Computed values

Task: estimate the r2SCAN result for a Zn atom (bonded to 4 O; to 5 O without the defect; 2.60 Å from the defect) at interstitial H (charge -1; as a hydroxyl; nearest metals In at 2.6 Å, Zn at 2.6 Å, Ga at 3.0 Å, Ga at 3.0 Å and Ga at 3.1 Å) in InGaZnO₄ in a low-density amorphous state at 5.24 g/cm³ (remark: such values missed their lab check; a learned potential made the glass; metals trap two of the electrons, and in HSE06 such forms are almost never as stable as charge +1).
Answer: zinc-67 quadrupolar coupling C_Q 11.0 MHz and η (EFG) 0.57